Calculated properties

## cubic CoRuMgGe (space group F-43m, cubic), (110) slab, 6.3 Å film
r2SCAN meta-GGA results
remark: doubtful: the cells may be in different spin or electronic states, so their differences needn't come from the stated change
surface energy σ: 1.47 J m-2

## orthorhombic Al2Au3 (space group Pnma, orthorhombic), (100) slab, 17.9 Å film
r²SCAN+D4 results
surface energy σ: 1.55 J m-2

## BaAg2AlSe4 (space group I222), (100) surface, 10.4 Å film
DFT (PBEsol) results
remark: doubtful: a label or description may not fit the structure that was computed
surface energy σ: 0.38 J m-2

## ScInGa2N4 (space group C2/m), (010) surface, 7.8 Å film
PET-OMAD-S (machine-learned potential) results
surface energy σ: 1.97 J m-2

## rhombohedral Ni4Pd2Co (space group R3m, rhombohedral), (11-20) slab, 5.1 Å film
DFT (PBEsol) results
surface energy σ: 2.23 J m-2

## tetragonal YMg5Ca2 (space group I4/mmm, tetragonal), (100) slab, 5.3 Å film
HSE06 hybrid DFT results
remark: doubtful: it includes the strain energy of another functional's geometry
surface energy σ: 0.70 J m-2

## monoclinic AlIn2P3 (space group Cm, monoclinic), (010) slab, 6.1 Å film
HSE06 hybrid DFT results
surface energy σ: 0.84 J m-2

## hexagonal Sn3Ni2RhSc3 (space group P-62m, hexagonal), (10-10) slab, 18.8 Å film
BEEF-vdW results
remark: doubtful: it includes the strain energy of another functional's geometry
surface energy σ: 1.43 J m-2

## monoclinic Au (space group C2/m, monoclinic), (110) slab, 9.9 Å film
vdW-DF-cx results
remark: doubtful: it includes the strain energy of another functional's geometry
surface energy σ: 1.14 J m-2
lab value: Au (fcc, Fm-3m): mean surface energy = 1.4 J/m²

## Ru3Ga2Al (space group Cmmm), (100) surface, 6.3 Å film
r²SCAN+SOC results
remark: doubtful: it includes the strain energy of another functional's geometry
surface energy σ: 2.05 J m-2

## YScO3 (space group Pnma), (001) surface, 8.1 Å film
HSE12 results
remark: doubtful: it includes the strain energy of another functional's geometry
surface energy σ: 1.49 J m-2

## tetragonal GaIn2AsSb2 (space group I-4m2, tetragonal), (100) slab, 4.4 Å film
mBEEF results
remark: doubtful: it includes the strain energy of another functional's geometry
surface energy σ: 0.39 J m-2

## rhombohedral PdIr2Cr (space group R-3m, rhombohedral), (11-20) slab, 4.0 Å film
r2SCAN meta-GGA results
surface energy σ: 2.64 J m-2

## cubic LuPo (space group Fm-3m, cubic), (110) slab, 6.5 Å film
DFT (PBEsol) results
surface energy σ: 0.63 J m-2

## orthorhombic AgHfSc (space group Pnma, orthorhombic), (001) slab, 18.1 Å film
HSE06 hybrid DFT results
remark: doubtful: it includes the strain energy of another functional's geometry
surface energy σ: 2.19 J m-2

## orthorhombic PdBa2O3 (space group Immm, orthorhombic), (001) slab, 6.6 Å film
r2SCAN meta-GGA results
surface energy σ: 0.52 J m-2

## Ta2PtAl3 (space group P63/mmc), (10-10) surface, 4.5 Å film
r2SCAN meta-GGA results
surface energy σ: 2.28 J m-2

## orthorhombic Ru6TaHf5 (space group Immm, orthorhombic), (001) slab, 20.3 Å film
HSE06 hybrid DFT results
remark: doubtful: it includes the strain energy of another functional's geometry
surface energy σ: 2.30 J m-2

## tetragonal Mn3Ba2As2O2 (space group I4/mmm, tetragonal), (100) slab, 5.9 Å film
HSE06 hybrid DFT results
remark: not the ground state; doubtful: it includes the strain energy of another functional's geometry
surface energy σ: 0.77 J m-2

## tetragonal Cd3BeTe4 (space group I-42m, tetragonal), (100) slab, 9.4 Å film
WC results
remark: doubtful: it includes the strain energy of another functional's geometry
surface energy σ: 0.84 J m-2

## AuCu2Zn (space group Pmm2), (110) surface, 4.3 Å film
r2SCAN meta-GGA results
surface energy σ: 1.08 J m-2

## monoclinic Al9TaTi2 (space group C2/m, monoclinic), (100) slab, 6.8 Å film
DFT (PBEsol) results
surface energy σ: 1.73 J m-2

## monoclinic Pb4MgSe5 (space group C2/m, monoclinic), (110) slab, 12.0 Å film
r2SCAN meta-GGA results
surface energy σ: 0.40 J m-2

## orthorhombic Pt2LaGe (space group Cmcm, orthorhombic), (001) slab, 12.5 Å film
SCAN+rVV10 results
remark: doubtful: it includes the strain energy of another functional's geometry
surface energy σ: 1.28 J m-2

## hexagonal AgAuSr (space group P-6m2, hexagonal), (11-20) slab, 9.4 Å film
r2SCAN meta-GGA results
surface energy σ: 0.81 J m-2

## CsTl2NbTe4 (space group I-42m), (001) surface, 9.0 Å film
r²SCAN+D3(BJ) results
surface energy σ: 0.20 J m-2

## monoclinic Ba4SbBr5 (space group C2/m, monoclinic), (110) slab, 19.0 Å film
r2SCAN meta-GGA results
surface energy σ: 0.33 J m-2

## cubic BiHgBaRb (space group F-43m, cubic), (110) slab, 8.9 Å film
DFT (PBEsol) results
surface energy σ: 0.33 J m-2

## MgNiO3 (space group Pnma), (100) surface, 7.7 Å film
r²SCAN+rVV10 results
surface energy σ: 2.00 J m-2

## monoclinic GaPd2Ca2 (space group C2/c, monoclinic), (100) slab, 4.8 Å film
PET-MAD-S 1.6 (machine-learned potential) results
surface energy σ: 0.90 J m-2

## Mn2Fe2Co3 (space group I4/mmm), (001) surface, 9.9 Å film
DFT (PBEsol) results
surface energy σ: 2.79 J m-2

## tetragonal CuRbFCl2 (space group I4/mcm, tetragonal), (100) slab, 7.3 Å film
PET-MAD-S 1.6 (machine-learned potential) results
surface energy σ: 0.25 J m-2